Simulation summary

orthorhombic intermetallic Mg<sub>5</sub>Cd<sub>5</sub>Y<sub>2</sub> in Pmmm, #47, 1/1 superlattice
functional: PET-OMat-S (machine-learned potential)
heat of formation: -0.18 eV per atom

orthorhombic GaAgSeS in Pmm2, #25, 1/1 superlattice
functional: r2SCAN
CBM effective mass: 0.12 m_0

orthorhombic intermetallic Hf<sub>4</sub>Co<sub>2</sub>NiPd in Pmm2, #25, 2/2 superlattice
functional: OFR2
N(E) within ~0.4 eV of E<sub>F</sub>: 0.736 states/eV per atom

hafnium bismuth telluride HfBiTe, sheet, two monolayers stacked with a 180° twist, tellurium above hafnium
functional: LDA
WF: 4.91 eV

rhombohedral intermetallic BaPd<sub>2</sub>Ga in R-3m, #166
functional: SevenNet-0 (machine-learned potential)
K<sub>0</sub>: 57 GPa

monoclinic intermetallic VPdIr<sub>4</sub> in C2/m, #12
functional: r2SCAN
calculated VBM–CBM gap: 0.00 eV

HfTiAs in Cmm2, 2 + 2 superlattice
functional: PET-OMAD-S (machine-learned potential)
isotropic shear modulus μ (Hill approximation): 52.77 GPa
Young's modulus (Voigt–Reuss–Hill average): 139.7 GPa
Poisson's ratio (Voigt–Reuss–Hill average): 0.324
speed of sound (longitudinal, polycrystalline): 4.572 km s⁻¹
polycrystalline transverse sound velocity: 2.335 km s⁻¹
Debye temperature Θ<sub>D</sub> from the average sound velocity: 301.6 K

tetragonal nickel boride Ni<sub>2</sub>B in I4/mcm, #140
functional: SOGGA11
heat of formation: -0.18 eV per atom
experiment: formation enthalpy = -63.8 kJ/mol (tetragonal, 298 K)

tetragonal intermetallic MoNi<sub>3</sub>Pd<sub>4</sub> in P-4m2, #115
functional: PET-OMat-S (machine-learned potential)
isotropic shear modulus μ (Hill approximation): 68.14 GPa
Young's modulus (Voigt–Reuss–Hill average): 182.3 GPa
second-order elastic constant C<sub>11</sub>: 238.8 GPa
second-order elastic constant C<sub>12</sub>: 164.9 GPa
second-order elastic constant C<sub>13</sub>: 156.9 GPa
second-order elastic constant C<sub>33</sub>: 250.2 GPa

M-fergusonite NbLuO<sub>4</sub>
functional: HSE06
hole eff. mass (directional harmonic avg.): 1.687 m_0

Fe4CoIr7 in Cmmm
functional: PBEsol
remark: not the ground state
mean atomic volume: 12.7 A^3/atom

orthorhombic intermetallic AgIn in Pnma, #62
functional: r2SCAN
mean atomic volume: 20.9 A^3/atom

LaYMgAl in P4mm
functional: r2SCAN
heat of formation: -0.29 eV per atom

rhombohedral intermetallic Ta<sub>3</sub>W<sub>3</sub>Au<sub>2</sub> in R32, #155, 1/1 superlattice
functional: PBEsol
heat of formation: 0.11 eV per atom

monoclinic Cu<sub>2</sub>C<sub>2</sub>N<sub>2</sub>SeS in Pm, #6, 1/1 superlattice
functional: LDA
hole eff. mass (directional harmonic avg.): 0.613 m_0

TiNbCo4 in F-43m, 1 + 1 superlattice
functional: r2SCAN
heat of formation: -0.14 eV per atom